Formula & System & Method & Sn-O distance (bond to the leaving group) [Å] \\
\hline
2nd intermediate in Sn-O cleavage with HF2⁻(aq) as the etching species and the Sn(OH)3-OSn(OH)3 cluster standing in for SnO2 & 2 further explicit waters, etchant at 1 mol/L, a path on which the metal first binds the new group; at this point: with the bond whole and a new group other than water on the metal & B3LYP-D4/C-PCM & 2.159 \\